compound  case  method  remark  binding energy of the Pt 4f7/2 photoemission line (zero at the Fermi level, calibrated using one measured line) [eV]  platinum 4f7/2 core-electron binding energy shift (ΔCEBE) from the same level in the substrate [eV]
clean Pt(111) surface  surface Pt atom (bonded to H and 9 Pt, and to Si of the adsorbate; 0.2 Å above the adsorbate-free surface's top heavy atom) beside reacted SiH(NMe2)3 (split into C6H18N3Si (on Pt) and H (on Pt)), coverage 0.94 × 10¹⁴ cm⁻²  RPBE ΔSCF on r2SCAN+rVV10 geometries  its lab check passed, but had no case like this; other products may be lower  71.69  0.62